PBEsol ΔSCF on r2SCAN+rVV10 geometries run on bare a-InGaZnO4 surface, surface Zn atom (bonded to 3 O, and to Cl of the adsorbate; 1.7 Å below the adsorbate-free surface's top heavy atom) beside intact adsorbed Si2Cl6, surface coverage 0.86 nm⁻² (remark: its lab check passed, but had no case like this; one small patch, and a learned potential made the glass; its calibration, in a metal, may not carry over; at best metastable, as a reacted form is lower) finished: core-level Zn 2p3/2 binding energy (from the vacuum level of the adsorbate-free surface, calibrated to one measured line) = 1027.45 eV
r2SCAN ΔSCF on r2SCAN+rVV10 geometries run on hydroxylated wurtzite ZnO(0001), with 5.6 bridging OH per nm², surface Zn atom (bonded to 3 O, and to Cl of the adsorbate; 1.3 Å below the adsorbate-free surface's top heavy atom) beside reacted SiMe3Cl (split into C3H9Si (on O) and Cl (on Zn)), coverage 0.92 per nm² (remark: its lab check passed, but had no case like this; the slab has an unscreened polarization field; the slab's own field lowers the top's lines by roughly 0.2 eV against the substrate's; its calibration, in a metal, may not carry over; other products may be lower) finished: core-level Zn 2p3/2 binding energy (from the vacuum level of the adsorbate-free surface, calibrated to one measured line) = 1024.44 eV